(N2H5)4(P4O12) (P-1) by r²SCAN+rVV10 → B/G ratio 2.41, longitudinal acoustic velocity 4.62 km s⁻¹, transverse acoustic velocity 2.39 km s⁻¹, average sound velocity 2.68 km s⁻¹, Θ_D 385 K, theoretical minimum κ_L 1.2 W/mK
La₂Ag₃AuSn₄ intermetallic (P4̄m2) by DFT (r2SCAN) → L* value 78, CIELAB a* 0.00, CIE 1976 b* coordinate 0.00, C* value in CIELAB color space 0.00
Mg7Rh2Sn2 (Immm) by DFT (r2SCAN) → formation energy -0.30 eV per atom
C28H20N2 (P-1) by hybrid DFT (HSE06) → calculated direct band gap 2.29 eV, calculated E_g^SOC 2.24 eV
erbium palladium silicide (ErPd₂Si₂) (I4/mmm) by DFT (r2SCAN) → ε_1 at 633 nm -5.6, imaginary part of the dielectric function at 633 nm 12
hafnium copper silicide (Hf₂CuSi₄) (Cmcm) by DFT (r2SCAN) → avg. Im ε_inter for λ from 800 to 2500 nm 34
BaZnAl₂ intermetallic (R3m) by DFT (r2SCAN) → unscreened Drude plasma energy 3.75 eV, minimum unscreened plasma energy over polarizations 2.93 eV, lowest plasmon frequency 10.43 eV, localized surface plasmon resonance quality factor −ε_1/ε_2 at 633 nm 0.06, fraction of incident sunlight absorbed by an opaque specimen 42 %, light transmittance τ_v of a 10 nm layer 25 %
Co2FeGe (P4/mmm) by DFT (r2SCAN) → L* value 81, CIELAB a* -2, CIE 1976 b* coordinate 4, C* value in CIELAB color space 5